DFT results

Zr2WIn (P4/mmm, #123) was studied in PBEsol (remark: without LO-TO splitting), where its highest Γ-point phonon frequency equals 219 1/cm.
Within HSE06, LiTaN2 (I-42d, #122) is found to have a calculated minimum direct band gap of 3.468 eV.